DFT results

[HSE06] Sc2GeTe (11-20) surface (No. 160), 4.0 Å thick film: electron affinity = 3.70 eV
[r2SCAN] zirconium monosulfide (No. 129), rhenium replacing zirconium, on 1 of 16 sublattice sites: lattice constant a = 3.584 Å, lattice constant c = 5.711 Å, mean distance from the doped site to its 6 nearest neighbours = 2.671 Å, change in volume per atom = 1.929 %